Calculated properties

Task: estimate the DFT-LDA result for Fe substituting for Mo in WMoS2Se2 (P-6m2) (25% Fe).
Answer: net spin magnetic moment per cell 2.008 μ_B and maximum local spin moment 1.758 μ_B